Computed values

Hf3ZrTi2N6 (space group P-1, No. 2), neutral N vacancy (V_{N}) (next to 3 Hf, 1 Ti and 2 Zr), 24-atom cell, from the pure elements | DFT-PBEsol | E_form: 3.28 eV
GaAl2PAs2 (space group P3m1, No. 156), neutral As vacancy (V_{As}) (next to 4 Al), under +1.5% of biaxial strain in the (0001) plane (on the ordered crystal's own axes), 24-atom cell, from the pure elements | DFT-r2SCAN (remark: doubtful: it includes the strain energy of another functional's geometry) | E_form: 4.58 eV
CoNiSi4 (space group R-3m), neutral Co-on-Si antisite (10-fold site), 24-atom cell, from the pure elements | DFT (LDA) | E_form: 1.29 eV
Mg2PtAg (space group P4/mmm, No. 123), neutral Pt vacancy (V_{Pt}), 32-atom cell, from the pure elements | WC (remark: doubtful: it includes the strain energy of another functional's geometry) | E_form: 1.90 eV
ordered Ga0.5Al0.5P (space group Cm, No. 8), neutral Al on the Ga site (Al_{Ga}) (site 2 of 2), 32-atom cell, from the pure elements | DFT-PBE | E_form: -0.43 eV
silicon-I, neutral lattice vacancy (V_{Si}), 32-atom cell, from the pure elements | DFT-r2SCAN (remark: doubtful: it includes the strain energy of another functional's geometry) | E_form: 4.15 eV; vs experiment: Si (Fd-3m): vacancy formation energy 3.6 eV (error 0.5 eV)
SnGe3Si2N8 (space group Pm), neutral Ge vacancy (site 1 of 3), 28-atom cell, from the pure elements | DFT-PBE | E_form: 8.69 eV
WTiSe4 (space group P-6m2), neutral Se vacancy (next to 3 Ti), 24-atom cell, from the pure elements | DFT-PBE (remark: doubtful: it includes the strain energy of another functional's geometry) | E_form: 1.20 eV
MgCdIn4O8 (space group F-43m), neutral O vacancy (next to 1 Cd and 3 In), 28-atom cell, from the pure elements | DFT (LDA) (remark: doubtful: it includes the strain energy of another functional's geometry) | E_form: 4.24 eV
BiTe (space group P-3m1), neutral Te vacancy (site 2 of 3), 36-atom cell, Bi-rich | SevenNet-0+D3(BJ) (machine-learned potential) | E_form: 1.06 eV
Eu2GaAl3 (space group R-3m), neutral Ga-on-Al antisite, 24-atom cell, from the pure elements | DFT-PBEsol | E_form: -0.21 eV
NiTeSe (space group P3m1, No. 156), neutral Se vacancy (V_{Se}), 27-atom cell, from the pure elements | optB88-vdW (remark: doubtful: it includes the strain energy of another functional's geometry) | E_form: 1.55 eV
SbAs4 (space group C2/m, No. 12), neutral Sb vacancy (V_{Sb}), 30-atom cell, Sb-rich | DFT-PBEsol (remark: doubtful: it includes the strain energy of another functional's geometry) | E_form: 1.31 eV
Sb4S3Se3 (space group Pm), neutral S vacancy (site 2 of 6), 40-atom cell, from the pure elements | r2SCAN+rVV10 (remark: doubtful: it includes the strain energy of another functional's geometry) | E_form: 1.71 eV
Ge7Si3 (space group R3m), neutral Si vacancy (site 3 of 3), 30-atom cell, Ge-rich | DFT-r2SCAN (remark: doubtful: it includes the strain energy of another functional's geometry) | E_form: 3.12 eV
ordered In0.5GaAl0.5O3 (space group Cm, No. 8), neutral O vacancy (V_{O}) (next to 1 Ga and 2 In), 30-atom cell, from the pure elements | DFT-PBE (remark: doubtful: it includes the strain energy of another functional's geometry) | E_form: 1.50 eV
Ta2NbC3 (space group P-3m1, No. 164), neutral C vacancy (V_{C}) (next to 6 Ta), 24-atom cell, from the pure elements | optB88-vdW (remark: doubtful: it includes the strain energy of another functional's geometry) | E_form: 1.06 eV
Ga5AlP2As4 (space group Pm, No. 6), neutral As vacancy (V_{As}) (site 2 of 4), 24-atom cell, from the pure elements | r2SCAN+D3(BJ) (remark: doubtful: it includes the strain energy of another functional's geometry) | E_form: 3.64 eV
WTi3C4 (space group R-3m), neutral W-on-Ti antisite (site 2 of 2), 32-atom cell, from the pure elements | DFT-r2SCAN | E_form: 1.58 eV
ordered InSe0.625S0.375 (space group Pm, No. 6), neutral S vacancy (V_{S}) (site 3 of 3), 32-atom cell, from the pure elements | MACE-MPA-0+D3(BJ) (machine-learned potential) | E_form: 2.62 eV
Hf4CN3 (space group Pm-3m), neutral C vacancy, 32-atom cell, from the pure elements | DFT-PBEsol | E_form: 1.78 eV
TiNbCo4 (space group F-43m), neutral H interstitial, 24-atom cell, from the pure elements | DFT-r2SCAN (remark: doubtful: it includes the strain energy of another functional's geometry) | E_form: 0.28 eV
TiTaSi4 (space group F222, No. 22), neutral Ta vacancy (V_{Ta}), 36-atom cell, from the pure elements | DFT-r2SCAN (remark: doubtful: it includes the strain energy of another functional's geometry) | E_form: 3.79 eV
BiSb3Te6 (space group Cm, No. 8), neutral Sb vacancy (V_{Sb}) (site 1 of 3), 30-atom cell, from the pure elements | MACE-MPA-0 (machine-learned potential) (remark: doubtful: it includes the strain energy of another functional's geometry) | E_form: 0.65 eV
ordered Ge0.25Si0.75O2 (space group Cmmm, No. 65), neutral O vacancy (V_{O}) (site 3 of 3), 24-atom cell, from the pure elements | DFT-PBE | E_form: 6.02 eV
WVS2Se2 (space group P3m1, No. 156), neutral W vacancy (Vac_{W}), 24-atom cell, from the pure elements | r2SCAN+rVV10 (remark: doubtful: it includes the strain energy of another functional's geometry) | E_form: 5.50 eV
trigonal strontium digermanide, neutral Sr vacancy (V_{Sr}), 27-atom cell, Sr-rich | PBE+D3(BJ) (remark: doubtful: it includes the strain energy of another functional's geometry) | E_form: 3.32 eV
WMoS2Se2 (space group Cm), neutral Mo-on-W antisite (next to 2 S and 4 Se), 24-atom cell, from the pure elements | PET-OMat-S (machine-learned potential) (remark: doubtful: it includes the strain energy of another functional's geometry) | E_form: -0.33 eV
ScTaO4 (space group Cmmm), neutral Ta-on-Sc antisite, 24-atom cell, from the pure elements | DFT-PBE | E_form: 3.37 eV
scheelite-type barium tungstate (space group I41/a, No. 88), neutral O interstitial (O_{i}), 24-atom cell, from the pure elements | DFT-PBE | E_form: 1.21 eV
MnFePtNi (space group P4mm, No. 99), neutral Pt vacancy (V_{Pt}), 32-atom cell, from the pure elements | PET-OMat-S (machine-learned potential) | E_form: 2.29 eV